ScZr29In5CBi18 (P312) by r²SCAN => average volume per atom 23 A^3/atom